{"formula": "TaN", "sg": "P-6m2", "case": "P trapped at a vacancy of N, P next to 6 Ta and 8 N, including the vacancy's formation, P taken from P2 gas, removed N referred to the pure element", "xc": "PBEsol on rescaled r²SCAN geometries", "remark": "not checked against measurements", "energy of solution ΔE_sol (ZPE not included) [eV]": 2.17, "solution energy with zero-point vibrational energy (ZPVE) evaluated at the r2SCAN level [eV]": 2.24}